Computed values

## TaFeMg2O6 [R3]
r2SCAN+rVV10 results
remark: not the ground state
largest atomic spin magnetic moment: 3.996 μ_B